Calculated properties

- (100) CdZn2S3 surface [I-4m2], film thickness 7.9 Å: PBEsol+D3(BJ) (remark: doubtful: it includes the strain energy of another functional's geometry) specific surface energy 0.8 J/m^2
- Ga4SeS3 [Cm], ultrathin sheet, thickness of 3 layers: r2SCAN+rVV10 (remark: doubtful) E_vac − E_VBM 6.0 eV
- (111) antifluorite lithium sulfide surface, film thickness 6.6 Å: HSE06@PBE computed smallest direct gap 4.348 eV
- Pb3S2Se [P-3m1], (11-20) surface, 6.4 Å film: DFT-PBE electron work function 4.3 eV
- Mg2PCl [P-6m2]: MACE-MPA-0 (machine-learned potential) formation energy per atom -1.0 eV atom⁻¹
- HfC [I4/mmm], O substituting for C, under +0.5% of biaxial strain in the (001) plane, 1 in 16: DFT-PBEsol density of electronic states g(E) within roughly 0.4 eV on either side of the Fermi level 0.168 states/eV per atom
- Ta2SiGe [Imm2], neutral Si self-interstitial, 32-atom simulation cell: DFT-PBE density of electronic states g(E) within roughly 0.4 eV on either side of the Fermi level 0.454 states/eV per atom
- TaNb [Pm-3m]: PET-OMAD-S (machine-learned potential) mixing energy relative to Ta and Nb in the Im-3m structure 2.624 meV atom⁻¹